Calculated properties

At the r2SCAN on r2SCAN+rVV10 geometries level, a C atom (bonded to 3 H and C; C-C 1.52 Å; one of 2 alike) of intact adsorbed Ti(OiPr)4 on Cu(111) (clean surface) (coverage = 0.67/nm2) shows a Bader effective charge of carbon in the ground state of 0.00 e.